{"formula": "a Ge vacancy near the interface of SiO2 on Si0.75Ge0.25(110) strained to Si", "case": "2.8 Å into the Si0.75Ge0.25 from interface 1, at a site bonded to 4 Si", "xc": "r2SCAN", "remark": "one site in one model; one charge is only metastable; the defect moves or rebonds away from this site; a nearby site is lower; a lower state of another sort isn't counted; the same calculation in HSE06 missed its lab check", "ε(+2/+1) − E_VBM, Si0.75Ge0.25 [eV]": -0.07}
{"formula": "silicon (100) surface in the 2×1 reconstruction with one chlorine atom bonded to each dimer atom", "case": "C atom (bonded to 3 H and Al; one of 2 alike) of intact adsorbed AlHMe2, adsorbed at an areal density of 0.85/nm²", "xc": "HSE06 ΔSCF on r2SCAN+rVV10 geometries", "remark": "not checked against measurements; at best metastable, as a reacted form is lower", "core-level C 1s binding-energy shift (relative to C bonded to 3 H and Al in gaseous AlHMe2) [eV]": -1.53}
{"formula": "aqueous conversion of [VO(C3H3O4)(C3H4O4)(OH)]⁺ (distorted octahedral, singlet, ligand bound by 4 carboxyl O, protonated at carboxyl O ×3) to [VO(C3H3O4)(C3H4O4)(OH)(H2O)]⁺ (octahedral, singlet, ligand bound by 3 carboxyl O, protonated at carboxyl O ×3)", "case": "balanced by liquid water; ligand, in any protonation state: malonate", "xc": "LC-ωPBE-D3(BJ)/SMD//B3LYP-D4 with no outer waters", "remark": "not checked against measurements", "standard Gibbs energy difference (products − reactants) at 25 °C [kJ mol⁻¹]": 20.5}
{"formula": "amorphous In-Ga oxide (In:Ga = 2:1)", "case": "In atom (bonded to 6 O; 3.98 Å from the defect) at an O vacancy with one H 4.4 Å away (charge +1; as H on metal; the missing O was bonded to 1 In and 2 Ga; the metals nearest to the vacant site are Ga at 2.1 Å, Ga at 2.5 Å, In at 2.7 Å, In at 3.1 Å and Ga at 3.2 Å)", "xc": "LAK on r2SCAN geometries", "remark": "such values missed their lab check, which had only other elements; a learned potential made the glass", "quadrupole coupling constant C_Q of ¹¹⁵In [MHz]": 122}
{"formula": "bare In0.5Ga0.5As(110) surface", "case": "Cl atom (bonded to Cl, and to Ga of the surface) of intact adsorbed Cl2, adsorbed at an areal density of 0.69/nm²", "xc": "PBEsol ΔSCF on r2SCAN+rVV10 geometries", "remark": "its lab check passed, but had no case like this; the alloy is an ordered stand-in; at best metastable, as a reacted form is lower; less sure, as electrons probably drifted into a level that the hole pulls down", "Cl 2p3/2 BE (vs. E_vac of the adsorbate-free surface, one-point calibration to experiment) [eV]": 203.74}
{"formula": "α-aluminium oxide", "case": "Pd on the Al site, charge 0, spin 1/2, about C1 symmetry, nucleus: O with 3 Al at 1.82 to 1.96 Å and 1 Pd at 2.14 Å, 2.14 Å from the atom with the most spin", "xc": "PBEsol on HSE06 geometries", "isotropic ¹⁷O hyperfine constant A_iso [MHz]": -67.7, "axial component of the ¹⁷O hyperfine tensor, (A∥ − A_iso)/2 [MHz]": -26.0, "¹⁷O quadrupole coupling constant [MHz]": 2.18, "∫(ρ↑ − ρ↓) dV over the atom's Voronoi cell [electrons]": 0.156}
{"formula": "Al(CH3)2Cl* → Al(CH3)Cl* + CH3* step on a mixed Al/Rh-terminated RhAl(110) slab carrying 5.9 co-adsorbed Cl per nm²", "case": "1.01 nm² of surface per periodic cell", "xc": "harmonic transition-state theory on RPBE//rev-vdW-DF2", "remark": "the barrier may be too high, as the path starts above the reactants' lowest state; the layer rearranges into a higher form than its reference, and a lower one may exist; may be too fast, as any rise to the separated fragments isn't counted", "log10 of the reactive sticking coefficient at 300 °C, neglecting site blocking by the layer": -15.3}
{"formula": "β-gallia", "case": "pair made of Li on the Ga site and Fe on the Ga site, charge 0, spin 5/2, on the Ga site with 4 O at a mean 1.84 Å and the Ga site with 6 O at a mean 2.00 Å, about C1 symmetry, nucleus: Ga with 6 O at 1.93 to 2.07 Å, 4.68 Å from the atom with the most spin", "xc": "r2SCAN on HSE06 geometries", "nuclear quadrupole coupling constant (NQCC) of gallium-69 [MHz]": 11.5, "∫(ρ↑ − ρ↓) dV over the atom's Voronoi cell [electrons]": -0.008}
{"formula": "breaking of the germanium–germanium bond in GeH(GeH3)2-GeH3 (a molecular model of germanium) by the HF2⁻ anion with the NH4⁺ cation in water", "case": "reactants plus 3 explicit H2O, preformed etchant complex conc. 1 M, direct non-adduct route", "xc": "ωB97M-V/SMD//B3LYP-D4", "remark": "this method missed its lab check; the vibrations don't confirm a saddle", "TS2 electronic energy (H transfer, vs. free reactants) [kJ mol⁻¹]": 103.2}
{"formula": "polar orthorhombic (Pca21) HfO2 with La on 6.25% of the cation sites and compensating vacancies on 1.56% of the O sites, with the dopants filling adjacent cation planes in turn, normal to the polar phase's c axis", "case": "stress-free, Hf30La2O63 cell", "xc": "r2SCAN+rVV10", "mean net Bader charge of O [e]": -1.37}
{"formula": "Mo", "sg": "Im-3m", "case": "I migration by the interstitial mechanism, at the highest saddle for diffusion in three dimensions, I next to 8 Mo, host Mo displaced off the lattice sites", "xc": "r2SCAN", "shortest I-Mo interatomic distance [Å]": 2.37, "distance from I to the nearest ideal Mo lattice site (vacant) [Å]": 1.62, "jump length of I [Å]": 1.12}
{"formula": "single adatom of Co on Ta(110) with one quarter of its top-layer sites taken by Ru", "xc": "transition-state theory on PBEsol with r2SCAN+rVV10's prefactor", "remark": "not checked against measurements; may be too low, as the atom has already sunk at this saddle; the added element's arrangement is assumed; the prefactor is assumed, and may be tenfold off", "adatom-surface atom exchange rate per path at 25 °C [s⁻¹]": 1100, "adatom-surface atom exchange rate per path at 100 °C [s⁻¹]": 88000, "adatom-surface atom exchange rate per path at 250 °C [s⁻¹]": 1.3e+07, "adatom-surface atom exchange rate per path at 400 °C [s⁻¹]": 2.2e+08}
{"formula": "the gas-phase protolysis SiHCl3 + CH3C(O)OH → SiCl3OC(CH3)(O) + H2", "xc": "CCSD(T)//ωB97X-D3(BJ)", "remark": "the same calculation in ωB97M-V missed its lab check on activation energies", "enthalpy barrier at 298 K with respect to the free reactants on the singlet potential energy surface [kJ mol⁻¹]": 87.4}
{"formula": "dissociation of adsorbed CH3Cl into adsorbed CH3 and Cl on the Hf/N-terminated HfN(100) surface", "xc": "r2SCAN+rVV10//rev-vdW-DF2", "remark": "not checked against measurements", "reaction energy E_rxn, non-interacting separate adsorbates [eV]": -3.28}
{"formula": "wet-etch step in which aqueous OH⁻ breaks the Ge-O bond of the SiGe oxide model Ge(OH)3-OSiH3", "case": "2 extra explicit H2O, [etchant] = 1 M, associative pathway", "xc": "PBE0-D3(BJ)/SMD//B3LYP-D4", "remark": "this method missed its lab check", "Gibbs energy of activation at 25 °C taken as the largest increase from the reactants or any preceding minimum [kJ mol⁻¹]": 38.2, "decadic logarithm of the Eyring–Polanyi rate per bond in s⁻¹ at 25 °C with etchant at 1 mol dm⁻³": 6.1}
{"formula": "bare monoclinic HfO2(-111)", "case": "C atom (bonded to 3 H and C; one of 6 alike) of intact adsorbed SiH2(NHtBu)2, coverage 0.76 per nm²", "xc": "PBEsol ΔSCF on r2SCAN+rVV10 geometries", "remark": "its lab check passed, but had no case like this; at best metastable, as a reacted form is lower", "C 1s BE (vs. E_vac of the adsorbate-free surface, one-point calibration to experiment) [eV]": 289.94}
{"formula": "formation of Rh(CH2CHCH2)(NH2)2(CO) from Rh(CH2CHCH2)(CO) and N2H4 by gas-phase oxidative addition", "xc": "PBE0-D3(BJ)//ωB97X-D3(BJ)", "remark": "the same calculation in ωB97M-V missed its lab check on activation energies; spin-contaminated", "enthalpy barrier at 298 K with respect to the free reactants on the singlet potential energy surface [kJ mol⁻¹]": 60.1}
{"formula": "reaction Ni(iPr-amd)2* → Ni(iPr-amd)* + iPr-amd* on Al/Ni-terminated NiAl(110) precovered with 8.5 H per nm²", "case": "1.64 nm² cell, iPr-amd: N,N'-diisopropylacetamidinate", "xc": "harmonic transition-state theory on r2SCAN+rVV10//rev-vdW-DF2", "remark": "the same calculation in rev-vdW-DF2 missed its lab check on clean surfaces' barriers; the barrier may be far too high, as the path may not begin at the reactant's lowest pose; the surface itself rearranges; any barrier to entering the layer is left out; DFT didn't follow the whole path; may be too fast, as any rise to the separated fragments isn't counted", "log10 of the reactive sticking coefficient at 300 °C, neglecting site blocking by the layer": -0.3}
{"formula": "monoclinic zirconium oxide", "case": "pair made of Y on the Zr site and Si on the Zr site, charge 0, spin 1/2, about C1 symmetry, nucleus: Zr with 7 O at 2.05 to 2.31 Å, 2.12 Å from the atom with the most spin", "xc": "r2SCAN on HSE06 geometries", "remark": "a lower, rearranged state exists; the isotropic part is numerically unsure by about 3 MHz; the isotropic part lacks core polarization; in a test radical the isotropic part was over 25% off the all-electron value", "isotropic ⁹¹Zr HFCC [MHz]": 16.9}
{"formula": "amorphous Ga-Zn-O with Ga:Zn = 1:5", "case": "O atom (bonded to 4 Zn at 1.91 to 2.01 Å), pristine structure from quench run 5", "xc": "LAK on r2SCAN geometries", "remark": "such values missed their lab check; a learned potential made the glass; the sign means little, as η is near 1", "C_Q (e²qQ/h) of ¹⁷O [MHz]": -1.11}
{"formula": "one adsorbed Al atom on a (111)-oriented Cu substrate compressed by 1.5% along both in-plane directions", "xc": "transition-state theory on r2SCAN+rVV10", "remark": "not checked against measurements; only a scale, as the barrier is under 3 kT", "hopping rate per path in the easiest direction at 25 °C [s⁻¹]": 4.1e+11, "hopping rate per path in the easiest direction at 100 °C [s⁻¹]": 5.9e+11, "hopping rate per path in the easiest direction at 250 °C [s⁻¹]": 9e+11, "hopping rate per path in the easiest direction at 400 °C [s⁻¹]": 1.1e+12}
{"formula": "CH3NH* → CH3* + NH* on Al-terminated Ni2Al3(10-11)", "xc": "harmonic transition-state theory on r2SCAN+rVV10//rev-vdW-DF2", "remark": "the same calculation in rev-vdW-DF2 missed its lab check on barriers", "log10(k_f/s⁻¹) at 200 °C": -9.8, "log10(k_f/s⁻¹) at 300 °C": -5.6, "log10(k_f/s⁻¹) at 400 °C": -2.7, "log10(k_rev/s⁻¹) at 300 °C, per site at unit coverages": -15.0}
{"formula": "β-Si3N4(10-10) with 4.5 NH2 and 4.5 NH per nm²", "case": "etch step (*N)3Si(NH2) + HF(g) + H2O(g) → (*N)3SiF + H2O(g) + NH3(g) (HF replacing NH2, with H2O as the proton's relay), 1.32 nm² cell", "xc": "r2SCAN+rVV10", "remark": "this method missed its lab check on barriers", "transition state energy E_TS referenced to the free reactants [eV]": -0.95, "reverse barrier height measured from the adsorbed product state [eV]": 1.10}
{"formula": "hydroxylated α-cristobalite SiO2(101) with 4.9 single silanols per nm²", "case": "reaction O-Fe(iPr-amd)* + H2 → O-FeH* + HiPr-amd (co-reactant's ligand exchange; following O-H* + Fe(iPr-amd)2 → O-Fe(iPr-amd)* + HiPr-amd; the grafted Fe is bonded to one O and one OH of the surface; iPr-amd = N,N'-diisopropylacetamidinato), cell cross-section 1.63 nm² parallel to the surface", "xc": "r2SCAN+rVV10", "d_Fe-H (new bond, final state) [Å]": 1.62}